{"compound": "gallium phosphide", "system": "Si replacing Ga complexed with a P monovacancy, charge +1, spin 1/2, about Cs symmetry, nucleus: P with 4 Ga at 2.35 to 2.38 Å, 5.89 Å from the atom with the most spin, mean of 2 alike", "method": "DD-PBE0 on HSE06 geometries", "remark": "this charge is never the stable one; the isotropic part lacks core polarization", "³¹P isotropic hyperfine interaction a_iso [MHz]": 76.9, "anisotropic part of the ³¹P hyperfine tensor, (A∥ − a_iso)/2 [MHz]": 14.2}
{"compound": "indium phosphide", "system": "P monovacancy complexed with an interstitial H atom, charge +1, spin 1/2, about Cs symmetry, nucleus: P with 4 In at 2.54 to 2.56 Å, 2.56 Å from the atom with the most spin, mean of 2 alike", "method": "DD-PBE0 on HSE06 geometries", "remark": "this charge is never the stable one; the isotropic part lacks core polarization", "³¹P isotropic hyperfine interaction a_iso [MHz]": 118, "anisotropic part of the ³¹P hyperfine tensor, (A∥ − a_iso)/2 [MHz]": 22.7}